Calculated properties

CdZn2SSe2 in I-4m2, neutral Zn_Cd, 30-atom simulation cell, with respect to the elemental phases / MACE-MPA-0+D3(BJ) (machine-learned potential) / energy of formation -0.20 eV
K2NaInBr4 in P2/m, neutral V_K (site 2 of 2), 32-atom simulation cell, with respect to the elemental phases / PBEsol / energy of formation 3.22 eV
IrCo6Ni5 in Cmmm, neutral V_Ni (site 3 of 3), 36-atom simulation cell, with respect to the elemental phases / HSE06 (remark: doubtful: it includes the strain energy of another functional's geometry) / energy of formation 0.73 eV
BaScCuTe3 in Cmcm, neutral H interstitial, 36-atom cell, from the pure elements / r2SCAN / energy of formation 1.53 eV
NiCuAl3 in R3m, neutral Cu_Ni, 35-atom simulation cell, with respect to the elemental phases / N12 (remark: doubtful: it includes the strain energy of another functional's geometry) / energy of formation 0.71 eV
La2NiS in Cmcm, neutral S_i, 32-atom simulation cell, with respect to the elemental phases / r2SCAN+SOC / energy of formation -3.28 eV
PbSnSSe in Cm, neutral S_Pb (site 1 of 2), 36-atom simulation cell, with respect to the elemental phases / r2SCAN+rVV10+SOC (remark: doubtful: it includes the strain energy of another functional's geometry) / energy of formation 1.73 eV
ScTe in P4/nmm, neutral Te_i, 32-atom cell, Sc-rich growth conditions / r2SCAN / energy of formation 4.66 eV
FeAsO4 in C2, neutral V_Fe, 24-atom simulation cell, with respect to the elemental phases / r2SCAN / energy of formation 8.36 eV
Hf6IrSb2 in P31m, neutral Ir_Hf (14-fold site), 27-atom simulation cell, with respect to the elemental phases / LDA (remark: doubtful: it includes the strain energy of another functional's geometry) / energy of formation 1.23 eV
Al6PAs3Sb2 in P3m1, neutral V_Al (site 5 of 6), 48-atom simulation cell, with respect to the elemental phases / HSE06 (remark: doubtful: it includes the strain energy of another functional's geometry) / energy of formation 4.01 eV
MgScCu2Ga2 in P-3m1, neutral Mg_Cu, 36-atom simulation cell, with respect to the elemental phases / SevenNet-l3i5 (machine-learned potential) / energy of formation 0.47 eV
ZrPd6Ga in P4/mmm, neutral V_Pd (next to 8 Pd and 4 Zr), 32-atom simulation cell, with respect to the elemental phases / HSE06 (remark: doubtful: it includes the strain energy of another functional's geometry) / energy of formation 2.27 eV
Ti5Mo in P-1, neutral V_Ti (13-fold site), 36-atom cell, Mo-rich growth conditions / SevenNet-l3i5 (machine-learned potential) / energy of formation 1.46 eV
pyrite-type CdSe2, neutral V_Cd, 24-atom cell, Se-rich growth conditions / PBEsol / energy of formation 1.00 eV
Y6Zn5Sn in Immm, neutral V_Y (next to 2 Sn, 6 Y and 6 Zn), 24-atom simulation cell, with respect to the elemental phases / LDA (remark: doubtful: it includes the strain energy of another functional's geometry) / energy of formation 2.55 eV
UPS in P4/nmm, neutral P-on-S antisite, 24-atom cell, from the pure elements / LDA (remark: doubtful: it includes the strain energy of another functional's geometry) / energy of formation 1.25 eV
Ca2Pd3AuSi4 in P-4m2, neutral C_i, 30-atom simulation cell, with respect to the elemental phases / r2SCAN (remark: doubtful: it includes the strain energy of another functional's geometry) / energy of formation 1.88 eV
Sc2Zr3Zn2 in R3m, neutral V_Zn (next to 6 Sc, 3 Zn and 2 Zr), 28-atom simulation cell, with respect to the elemental phases / PBEsol / energy of formation 2.02 eV
TaWMoSe6 in Cm, neutral Mo_Se (site 3 of 6), 27-atom simulation cell, with respect to the elemental phases / r2SCAN (remark: doubtful: it includes the strain energy of another functional's geometry) / energy of formation 4.09 eV
LaPt2AlSi in P4/nmm, neutral Al_Pt (5-fold site), 40-atom simulation cell, with respect to the elemental phases / r2SCAN / energy of formation 1.84 eV
La6YS8 in I4/mmm, neutral Y_La, 30-atom simulation cell, with respect to the elemental phases / BEEF-vdW (remark: doubtful: it includes the strain energy of another functional's geometry) / energy of formation 0.37 eV
MgSnSi2O6, neutral Mg_Si in a sheet, 30-atom simulation cell, with respect to the elemental phases / revTPSS (remark: doubtful: it includes the strain energy of another functional's geometry) / energy of formation 5.47 eV
Mg6Pd5Sn in C2/m, neutral N interstitial, 24-atom cell, from the pure elements / HSE06 (remark: doubtful: it includes the strain energy of another functional's geometry) / energy of formation 1.18 eV
In2PSb in Ima2, neutral V_Sb (site 2 of 2), 32-atom simulation cell, with respect to the elemental phases / PET-MAD-S 1.6 (machine-learned potential) / energy of formation 1.91 eV
Heusler ZrAu2In in Fm-3m, neutral Zr-on-In antisite, 32-atom cell, from the pure elements / HSE06 (remark: doubtful: it includes the strain energy of another functional's geometry) / energy of formation 0.24 eV
BaGaAl in P4/nmm, neutral Ga_Al, 24-atom simulation cell, with respect to the elemental phases / PET-MAD-S 1.6 (machine-learned potential) / energy of formation -0.16 eV
K2NaAg3C6N6 in P-31m, neutral V_Ag, 36-atom simulation cell, with respect to the elemental phases / MACE-MPA-0 (machine-learned potential) / energy of formation 0.68 eV
Mg3ZrAu2 in Pmc21, neutral Au_Mg (next to 5 Au, 4 Mg and 4 Zr), 24-atom simulation cell, with respect to the elemental phases / HSE06 (remark: doubtful: it includes the strain energy of another functional's geometry) / energy of formation -0.28 eV
Hg4Se3Te in Pmn21, neutral V_Hg (site 1 of 3), 32-atom simulation cell, with respect to the elemental phases / r2SCAN (remark: doubtful) / energy of formation 2.01 eV
Ga3Al4BN8 in Cm, neutral Ga_Al (site 2 of 3), 32-atom simulation cell, with respect to the elemental phases / r2SCAN+D3(BJ) / energy of formation 2.03 eV
Hf2WIrO8 in Cmmm, neutral V_O (next to 2 Hf and 1 Ir), 24-atom simulation cell, with respect to the elemental phases / r2SCAN / energy of formation 4.67 eV